When CsTlSiF6 [P312] is calculated with r2SCAN with spin–orbit coupling, the energy separation of the spin-split valence bands is 10 meV and the conduction-band spin splitting Δ_c is 0.00 meV.
We ran r2SCAN with spin–orbit coupling on TlSr2YCl8 [P2/m] and found that its energy separation of the spin-split valence bands is 0.00 meV, its linear-in-k valence-band spin-splitting parameter is 0.00 eV Å, its conduction-band spin splitting Δ_c is 0.00 meV and its spin-splitting coefficient α for conduction electrons is 0.00 eV Å.
We ran r2SCAN with spin–orbit coupling on Rb2TiSe2S [P-1] and found that its energy separation of the spin-split valence bands is 0.00 meV, its linear-in-k valence-band spin-splitting parameter is 0.00 eV Å, its conduction-band spin splitting Δ_c is 0.00 meV and its spin-splitting coefficient α for conduction electrons is 0.00 eV Å.
When Cs2NiCdH6 [Fm-3m] is calculated with r2SCAN with spin–orbit coupling, the energy separation of the spin-split valence bands is 0.00 meV, the linear-in-k valence-band spin-splitting parameter is 0.00 eV Å, the conduction-band spin splitting Δ_c is 0.00 meV and the spin-splitting coefficient α for conduction electrons is 0.00 eV Å.
We ran r2SCAN with spin–orbit coupling on Tl2HgGeTe4 [I-42m] and found that its energy separation of the spin-split valence bands is 0.00 meV, its linear-in-k valence-band spin-splitting parameter is 0.11 eV Å and its conduction-band spin splitting Δ_c is 10 meV.
When YAg5Se4 [Immm] is calculated with r2SCAN with spin–orbit coupling, the energy separation of the spin-split valence bands is 0.00 meV, the linear-in-k valence-band spin-splitting parameter is 0.00 eV Å, the conduction-band spin splitting Δ_c is 0.00 meV and the spin-splitting coefficient α for conduction electrons is 0.00 eV Å.
We ran r2SCAN with spin–orbit coupling on KAl(BH4)4 [Fddd] and found that its energy separation of the spin-split valence bands is 0.00 meV, its linear-in-k valence-band spin-splitting parameter is 0.00 eV Å, its conduction-band spin splitting Δ_c is 0.00 meV and its spin-splitting coefficient α for conduction electrons is 0.00 eV Å.
We ran r2SCAN with spin–orbit coupling on KLiPdF6 [P312] and found that its energy separation of the spin-split valence bands is 65 meV and its conduction-band spin splitting Δ_c is 6 meV.